DFT results

When H_Sb in GaSb (charge state -2, H relaxed off-center, resembling an interstitial–vacancy pair) is calculated with HSE06 (remark: from a small supercell, whose images affect the defect strongly; rough, as an atom is too loosely held to be harmonic), the H–Ga bond-stretching force constant (closest Ga atom among the neighbours of H and of its original site) is 5.0 eV/Å², the H–Ga stretching force constant for the 2nd nearest Ga atom among the neighbors of H and of its initial site is 4.3 eV/Å², the H–Sb bond-stretching force constant k (2 closest Sb among the neighbours of H and of its original site) is 0.6 eV/Å² and the H–Ga stretching force constant for the 3rd to 4th nearest Ga among the neighbors of H and of its initial site is 0.0 eV/Å².